crystal; space group; system; theory; remark; result; expt.
Zr3AgAu5Al3; Imm2; -; PET-OMat-S (machine-learned potential); -; lowest optical phonon at the zone centre (negative if imaginary) 36.30 cm⁻¹; -
Ti5Ru3; P4/mmm; -; MACE-MPA-0 (machine-learned potential); -; "elastic constant C44 64.85 GPa; Poisson's ratio (Hill average) 0.308; longitudinal speed of sound in a polycrystal 6.317 km/s; transverse speed of sound in a polycrystal 3.325 km/s; elastic Debye temperature 449.2 K"; -
W4TaN5; P-6m2; -; vdW-DF-C09; -; formation energy -0.75 eV per atom; -
Ca2MgS3; P-3m1; -; WC; -; volume 20.7 Å³ per atom; -
MgCdSSe; P3m1; +2% biaxial strain in the (0001) plane; AM05; -; volume 26.2 Å³ per atom; -
Hg4MgZnSeTe5; Cm; -; SevenNet-l3i5 (machine-learned potential); -; formation energy -0.35 eV per atom; -
NSe2O; P-1; P = 2 GPa; rVV10; -; lowest optical phonon at the zone centre (negative if imaginary) 44.21 cm⁻¹; -
GaAl6P7; R3m; -; r²SCAN; without LO-TO splitting; highest zone-center phonon frequency 490 cm⁻¹; -
ordered BaEuIn0.5Ga1.5Al2; I4mm; -; GGA-PBEsol; -; "density of states within about 0.4 eV of the Fermi level 1.192 states/eV per atom; spin polarisation near the Fermi level 74.30 %; shear modulus (Hill average) 23.35 GPa; Young's modulus (Hill average) 57.41 GPa; elastic constant C11 86.73 GPa; elastic constant C12 2.08 GPa"; -
KBa2TlI6; R3; -; GGA-PBEsol; -; "hole mass (harmonic mean over directions) 3.775 m_e; shear modulus (Hill average) 2.69 GPa; Young's modulus (Hill average) 7.55 GPa; elastic constant C11 19.01 GPa; elastic constant C12 14.05 GPa"; -
InBSb2; C222; -; GGA-PBEsol; -; formation energy 0.51 eV per atom; -
AlBN2; Pmn21; -1% biaxial strain in the (001) plane; r²SCAN; without LO-TO splitting; highest zone-center phonon frequency 1024 cm⁻¹; -
Rb4KH5; R-3m; -2% biaxial strain in the (0001) plane; PET-OMat-S (machine-learned potential); -; "energy relative to the unstrained cell 1.765 meV/atom; mean in-plane stress, positive in tension -0.547 GPa"; -
Ge2TiNbO6; R3; -; vdW-DF2; -; density of states within about 0.2 eV of the Fermi level 0.601 states/eV per atom; -
HfNiBi; F-43m; biaxially strained by +1.5% in the (110) plane; SevenNet-0 (machine-learned potential); -; volume 20.5 Å³ per atom; -
H2HgNCl; Pmma; uniaxial strain ∥ [010]: +1%; r2SCAN+D3(BJ); -; volume 15.0 Å³ per atom; -
SrPbFeNbO6; F-43m; -; r²SCAN; not the ground state; volume 12.7 Å³ per atom; -
CsLiCdO2; P3m1; -; vdW-DF-cx; -; volume 16.8 Å³ per atom; -
MoW5; C2/m; -; r²SCAN; -; formation energy 0.00 eV per atom; -
wurtzite GaN; P63mc; -1% biaxial strain in the (10-10) plane; DD-r2SCANH; -; computed band gap 3.64 eV; unstrained GaN (2H, P63mc): band gap 3.39 eV (direct)
Na2CaSbH; P4/mmm; -; r²SCAN; -; "lattice constant a 4.644 Å; lattice constant c 5.019 Å; density 3.203 g/cm³; mean distance to the nearest neighbour 2.552 Å"; -
MgPbSn2Te4; P2/m; -; evGW0@r2SCAN; -; computed band gap 0.26 eV; -
Ti4Co3Cu; Pmmm; -; GGA-PBEsol; -; volume 13.0 Å³ per atom; -
NbMoSi4C6; P3m1; -; r²SCAN; -; "density of states within about 0.4 eV of the Fermi level 0.298 states/eV per atom; spin polarisation near the Fermi level -1.59 %; largest spin moment on one atom 0.239 μB"; -